{"formula": "Ag3CuPd3O8", "sg": "C2/m", "xc": "r2SCAN", "volume per atom [Å³/atom]": 13.7}
{"formula": "monoclinic NaGa(SO₄)₂", "sg": "C2/m", "xc": "r2SCAN", "r²SCAN energy gap without spin-orbit interaction [eV]": 5.31}
{"formula": "tetragonal SrPdZnSb₂", "sg": "P4/nmm", "xc": "r2SCAN", "average atomic basin volume of strontium from Bader analysis [Å³]": 20.2, "average atomic basin volume of palladium from Bader analysis [Å³]": 23.1, "average atomic basin volume of zinc from Bader analysis [Å³]": 18.2, "average atomic basin volume of antimony from Bader analysis [Å³]": 29.8}
{"formula": "monoclinic K₂CaCd₂S₄", "sg": "C2/m", "xc": "r²SCAN+rVV10", "energy separation ΔE to the next valence band [eV]": 0.18}
{"formula": "YPd3Ag2", "sg": "Cmmm", "xc": "r2SCAN", "average atomic basin volume of yttrium from Bader analysis [Å³]": 13.5, "average atomic basin volume of palladium from Bader analysis [Å³]": 18.7, "average atomic basin volume of silver from Bader analysis [Å³]": 17.2}
{"formula": "tetragonal SmOsSi₃", "sg": "I4mm", "xc": "r2SCAN", "interband contribution to ε_2 at 0.5 eV": 9.9, "interband contribution to ε_2 at 0.75 eV": 14, "interband contribution to ε_2 at 1 eV": 32, "interband contribution to ε_2 at 1.25 eV": 30, "interband contribution to ε_2 at 1.5 eV": 24, "interband contribution to ε_2 at 2 eV": 24}
{"formula": "SrNi2F6", "sg": "P-31m", "xc": "r²SCAN+U", "J_s [T]": 0.37}
{"formula": "tetragonal Ca₂ZnAl₇", "sg": "P4mm", "xc": "r2SCAN", "EFG tensor eigenvalue V_zz for Zn [×10²¹ V/m²]": -2.06, "zinc electric field gradient (EFG) asymmetry parameter": 0.00, "magnitude of e²qQ/h at the Zn site [MHz]": 6.08, "Zn NQR frequency ν_NQR (highest line) [MHz]": 1.83}
{"formula": "monoclinic GaSbTe₃", "sg": "P2₁/m", "xc": "r²SCAN+rVV10", "E_hull [meV/atom]": 45, "cohesive energy per atom [eV per atom]": 2.88, "volumetric mass density [g/cm3]": 5.74, "formation enthalpy with spin-orbit coupling [eV per atom]": -0.201}
{"formula": "orthorhombic SmYS₂Cl₂", "sg": "Pmm2", "xc": "r²SCAN+rVV10", "first-neighbor distance r(Y–Cl) [angstrom]": 2.68, "first-neighbor distance r(Sm–Cl) [angstrom]": 2.72, "first-neighbor distance r(Y–S) [angstrom]": 2.73, "first-neighbor distance r(Sm–S) [angstrom]": 2.75}
{"formula": "TiCrB4", "sg": "Immm", "xc": "r2SCAN", "C44 [GPa]": 214, "C55 [GPa]": 199, "C66 [GPa]": 279}
{"formula": "monoclinic Cs₃NaNp₂Se₆", "sg": "C2/m", "xc": "r²SCAN+rVV10", "b-axis hole effective mass [m₀]": 9.0, "hole effective mass along a [m₀]": 17}
{"formula": "orthorhombic ScPdAl₃", "sg": "Pnma", "xc": "r2SCAN", "bulk modulus [GPa]": 104}
{"formula": "monoclinic Hg₆Ge₂O₇", "sg": "C2/m", "xc": "r2SCAN", "first-neighbor distance r(Ge–O) [angstrom]": 1.73, "first-neighbor distance r(Hg–O) [angstrom]": 2.13}
{"formula": "Fe4CoGa", "sg": "P4/mmm", "xc": "r2SCAN", "logarithmic volume derivative of the magnetic moment": 0.65, "bulk modulus [GPa]": 163}
{"formula": "rhombohedral GaI₂ (gallium diiodide)", "sg": "R3c", "xc": "r2SCAN", "r²SCAN energy gap without spin-orbit interaction [eV]": 2.40}